First-principles data

According to PBEsol on HSE06 geometries, Al on Hf's site next to a vacancy of O in HfO2 in Pca21 (charge +2, spin 1/2, on the O site with 4 Hf at a mean 2.18 Å, about C1 symmetry, nucleus: O with 3 Hf at 2.05 to 2.25 Å, 2.62 Å from the atom with the most spin) (remark: the electron may be partly the host's own) has a ¹⁷O isotropic hyperfine coupling constant of -11.0 MHz, a ¹⁷O dipolar hyperfine coupling T (A∥ = a_iso + 2T) of -13.7 MHz, a ¹⁷O quadrupolar coupling constant C_Q of 1.74 MHz and a ∫(ρ↑ − ρ↓) dV over the atom's Voronoi cell of 0.086 electrons.